Computed values

diffusion of the pair of substitutional S and a vacancy on Al sites along the coincidence interface of Al3Sc(111) with O-terminated α-quartz SiO2(0001) (matched at 3:4 surface cells, rotated by 30°, SiO2 strained by 1.7% and 1.7%) was studied in r2SCAN (remark: this method missed its lab check; an idealized interface; a lower structure may exist), where its defect formation energy at the boundary minus that of the same defect in bulk Al₃Sc equals -4.16 eV.

Within PBEsol, diffusion of the interstitial F along the Σ5 (310)[001] symmetric tilt grain boundary in L12 Al3Sc (remark: not checked against measurements) is found to have a defect formation energy at the boundary minus that of the same defect in bulk Al₃Sc of -1.28 eV.